DFT results

Crystal	Case	Functional	Remark	d(N–N) in the molecule [angstrom]	Largest sheet-atom displacement [angstrom]	M_tot (spin) [Bohr magnetons]
one N2 molecule on free-standing monolayer 1H-MoS2 with a vacancy of one Mo and three of its S neighbours (cut from the upper face)	in the upper-side physisorption well	r2SCAN+rVV10	the defect has reconstructed, with an atom moved to another site	1.099	0.02	0.00